## PbSb2O6 (space group P-31m), +0.75% uniaxial strain along [1-100]
PBEsol results
remark: without LO-TO splitting
highest-frequency Γ mode without LO–TO splitting: 638 cm^-1

## CaTiH$_6$ (space group R-3, rhombohedral)
LDA results
remark: without LO-TO splitting
highest-frequency Γ mode without LO–TO splitting: 1634 cm^-1

## Nb$_3$Ru$_4$In (space group R-3m, rhombohedral)
HSE12s results
remark: without LO-TO splitting
highest-frequency Γ mode without LO–TO splitting: 222 cm^-1

## Cu$_2$CdPbTe$_4$ (space group I-42m, tetragonal)
PET-OMat-S (machine-learned potential) results
remark: without LO-TO splitting
highest-frequency Γ mode without LO–TO splitting: 161 cm^-1

## ZrPd$_8$ (space group I4/mmm, tetragonal)
PET-OMat-S (machine-learned potential) results
remark: without LO-TO splitting
highest-frequency Γ mode without LO–TO splitting: 190 cm^-1

## Sc$_2$MoO$_6$ (space group I-42m, tetragonal)
PET-OMAD-S (machine-learned potential) results
remark: without LO-TO splitting
highest-frequency Γ mode without LO–TO splitting: 940 cm^-1

## lanthanum fluoride selenide (space group P6$_3$/mmc, hexagonal), (0001) plane strained biaxially by +2%
PBEsol results
remark: without LO-TO splitting
highest-frequency Γ mode without LO–TO splitting: 271 cm^-1

## C$_7$H$_3$F$_2$N (space group P2$_1$/m, monoclinic), at 4 GPa
rVV10 results
remark: without LO-TO splitting
highest-frequency Γ mode without LO–TO splitting: 3209 cm^-1

## LiCuHgSnTe$_4$ (space group I-4, tetragonal)
SevenNet-0 (machine-learned potential) results
remark: without LO-TO splitting
highest-frequency Γ mode without LO–TO splitting: 286 cm^-1

## RuFe$_3$Zn$_4$ (space group P4/mmm, tetragonal)
PBEsol results
remark: without LO-TO splitting
highest-frequency Γ mode without LO–TO splitting: 268 cm^-1

## CaP$_2$GeO$_6$ (space group R-3, rhombohedral)
PBEsol results
remark: without LO-TO splitting
highest-frequency Γ mode without LO–TO splitting: 952 cm^-1

## Ta$_2$MoFe (space group Fm-3m, cubic)
PBEsol results
remark: without LO-TO splitting
highest-frequency Γ mode without LO–TO splitting: 262 cm^-1

## ZrSn$_2$ (space group I4$_1$/amd, tetragonal)
PET-OMat-S (machine-learned potential) results
remark: without LO-TO splitting
highest-frequency Γ mode without LO–TO splitting: 182 cm^-1

## Pb5Se5Te (space group C2/m)
MACE-MPA-0 (machine-learned potential) results
remark: without LO-TO splitting
highest-frequency Γ mode without LO–TO splitting: 116 cm^-1

## Zr$_4$CrN$_5$ (space group R-3m, rhombohedral)
PET-OMat-S (machine-learned potential) results
remark: without LO-TO splitting
highest-frequency Γ mode without LO–TO splitting: 522 cm^-1

## FePd$_3$ (space group I4/mmm, tetragonal)
EAM (force field) results
remark: without LO-TO splitting
highest-frequency Γ mode without LO–TO splitting: 228 cm^-1